{"compound": "SiGe9", "space_group": "Cm", "method": "MACE-MPA-0 (machine-learned potential)", "modulus of rigidity (Hill average) [GPa]": 43.47, "Young's modulus (Voigt–Reuss–Hill average) [GPa]": 109.3, "Poisson's ratio νH in the Hill approximation": 0.258, "calculated Vickers hardness (empirical relation) [GPa]": 6.563, "longitudinal sound speed in the polycrystalline material [km/s]": 5.203, "polycrystalline transverse sound velocity [km/s]": 2.972}
{"compound": "Mo2Ti3", "space_group": "R-3m, No. 166", "method": "BEEF-vdW", "average volume per atom [Å^3/atom]": 16}
{"compound": "FK2O2Ru", "space_group": "P-3m1, No. 164", "method": "HSE", "average volume per atom [Å^3/atom]": 14}
{"compound": "Ce2Co2GeSi5", "space_group": "Amm2, No. 38", "method": "SevenNet-l3i5 (machine-learned potential)", "average volume per atom [Å^3/atom]": 16}
{"compound": "Au8HfScZn2", "space_group": "P-1, No. 2", "method": "MACE-MPA-0 (machine-learned potential)", "remark": "without LO-TO splitting", "highest optical phonon frequency at Γ [1/cm]": 217}
{"compound": "AsCaClHg", "space_group": "R-3m, No. 166", "method": "r2SCAN+D3(BJ)", "remark": "without LO-TO splitting", "highest optical phonon frequency at Γ [1/cm]": 241}
{"compound": "HgSSeTe", "space_group": "C2/m, No. 12", "method": "rVV10", "average volume per atom [Å^3/atom]": 27}
{"compound": "Y2SiGe3", "space_group": "C2221", "method": "BEEF-vdW", "average volume per atom [Å^3/atom]": 21}
{"compound": "fluorite-type CoSi2", "space_group": "Fm-3m, No. 225", "method": "MACE-MPA-0 (machine-learned potential)", "min. optical phonon freq. at Γ (imag. as negative) [1/cm]": 314.4}
{"compound": "CaGeZn", "space_group": "F-43m, No. 216", "method": "GGA-PBEsol", "min. optical phonon freq. at Γ (imag. as negative) [1/cm]": 169.5}
{"compound": "Cu2GeSSe2", "space_group": "Cmc21, No. 36", "method": "HSE", "remark": "doubtful", "hole effective mass (harmonic mean over directions) [m_0]": 0.567}
{"compound": "Ag3AlLa", "space_group": "Cm, No. 8", "method": "HSE", "formation energy per atom [eV/atom]": -0.3}
{"compound": "Sc3Co2Ga", "space_group": "P4/mmm", "system": "-1.2% uniaxial strain along [001]", "method": "optB86b-vdW", "density of states within about 0.2 eV of the Fermi energy [states/eV per atom]": 0.513, "near-EF spin polarization [%]": 28.19, "maximum site-projected spin moment [Bohr magnetons]": 0.627}
{"compound": "YCrF6", "space_group": "R-3", "system": "-1.5% biaxial strain in the (0001) plane", "method": "r2SCAN+rVV10", "average volume per atom [Å^3/atom]": 16}
{"compound": "Cu2HgO3", "space_group": "R-3m, No. 166", "method": "SevenNet-0 (machine-learned potential)", "remark": "without LO-TO splitting", "highest optical phonon frequency at Γ [1/cm]": 545}
{"compound": "CaMgPd2O6", "space_group": "Amm2", "method": "GGA-PBEsol", "remark": "doubtful", "one-third of the trace of the high-frequency dielectric tensor": 9.342, "orientationally averaged refractive index in the long-wavelength limit": 3.057}